Computed values

hexagonal Tm-Pt-Sn compound TmPt$_2$Sn (#194) by DFT (r2SCAN) -> electrons per atom (filled shells, Sn 5p) 2.8, band centre from the Fermi level (filled shells, Sn 5p) -3.75 eV
tetragonal B2 C1 N1 Ni2 Y2 (#99) by DFT (r2SCAN) -> electrons per atom (filled shells, Y 4d) 1.7, band centre from the Fermi level (filled shells, Y 4d) -3.49 eV, electrons per atom (filled shells, Ni 3d) 8.8, band centre from the Fermi level (filled shells, Ni 3d) -2.55 eV, electrons per atom (filled shells, B 2p) 2.4, band centre from the Fermi level (filled shells, B 2p) -4.67 eV
trigonal thallium lead plutonium bromide (TlPbPuBr$_6$) (#163) by r2SCAN+U -> electrons per atom (filled shells, Pu 6d) 1.8, electrons per atom (filled shells, Pu 5f) 5.2, band centre from the valence band top (filled shells, Pu 5f) -0.61 eV, electrons per atom (filled shells, Br 4p) 5.3, band centre from the valence band top (filled shells, Br 4p) -2.02 eV
CaMg14FeO16 (Pmmm) by r2SCAN+U -> electrons per atom (filled shells, Fe 3d) 6.2, band centre from the valence band top (filled shells, Fe 3d) -3.30 eV, electrons per atom (filled shells, O 2p) 5.5, band centre from the valence band top (filled shells, O 2p) -4.06 eV
Y166 (P6/mmm, #191) by DFT (r2SCAN) -> electrons per atom (filled shells, Y 4d) 2.4, band centre from the Fermi level (filled shells, Y 4d) -2.47 eV, electrons per atom (filled shells, Mn 3d) 5.7, band centre from the Fermi level (filled shells, Mn 3d) -2.99 eV, electrons per atom (filled shells, Sn 5s) 1.5, band centre from the Fermi level (filled shells, Sn 5s) -7.73 eV
tetragonal Ba-Rh-Pd-In compound BaRhPdIn$_2$ (#129) by DFT (r2SCAN) -> electrons per atom (filled shells, Ba 5p) 5.9, band centre from the Fermi level (filled shells, Ba 5p) -13.56 eV, electrons per atom (filled shells, Rh 4d) 8.6, band centre from the Fermi level (filled shells, Rh 4d) -1.87 eV, electrons per atom (filled shells, Pd 4d) 9.4, band centre from the Fermi level (filled shells, Pd 4d) -2.90 eV
monoclinic Y-Co-Ga compound Y$_2$CoGa (#11) by DFT (r2SCAN) -> electrons per atom (filled shells, Y 4d) 2.0, band centre from the Fermi level (filled shells, Y 4d) -1.62 eV, electrons per atom (filled shells, Co 3d) 7.8, band centre from the Fermi level (filled shells, Co 3d) -1.90 eV, electrons per atom (filled shells, Ga 4s) 1.3, band centre from the Fermi level (filled shells, Ga 4s) -6.38 eV
SrIn5 (P6/mmm) by DFT (r2SCAN) -> electrons per atom (filled shells, In 5s) 1.3, band centre from the Fermi level (filled shells, In 5s) -4.96 eV, electrons per atom (filled shells, In 5p) 2.0, band centre from the Fermi level (filled shells, In 5p) -2.89 eV
monoclinic C$_8$H$_5$NO$_8$U (#15) by r2SCAN+rVV10 -> electrons per atom (filled shells, U 5f) 2.6, band centre from the valence band top (filled shells, U 5f) -1.66 eV, electrons per atom (filled shells, C 2p) 2.4, band centre from the valence band top (filled shells, C 2p) -5.24 eV, electrons per atom (filled shells, O 2p) 4.5, band centre from the valence band top (filled shells, O 2p) -2.80 eV
monoclinic bismuth indium gallium selenide (BiIn$_2$GaSe$_6$) (#15) by r2SCAN+rVV10 -> electrons per atom (filled shells, Ga 4s) 1.0, band centre from the valence band top (filled shells, Ga 4s) -7.02 eV, electrons per atom (filled shells, Ga 4p) 1.7, electrons per atom (filled shells, Se 4p) 4.5, band centre from the valence band top (filled shells, Se 4p) -2.22 eV
orthorhombic ordered W$_{0.25}$Mo$_{0.75}$ (#65) by DFT (r2SCAN) -> electrons per atom (filled shells, W 5d) 4.9, band centre from the Fermi level (filled shells, W 5d) -3.17 eV, electrons per atom (filled shells, Mo 4d) 5.1, band centre from the Fermi level (filled shells, Mo 4d) -3.01 eV
cubic Li-Sc-Pd-In compound LiScPdIn (#216) by DFT (r2SCAN) -> electrons per atom (filled shells, Sc 3d) 1.7, band centre from the Fermi level (filled shells, Sc 3d) -1.64 eV, electrons per atom (filled shells, Pd 4d) 9.3, band centre from the Fermi level (filled shells, Pd 4d) -3.24 eV, electrons per atom (filled shells, In 5s) 1.2, band centre from the Fermi level (filled shells, In 5s) -5.81 eV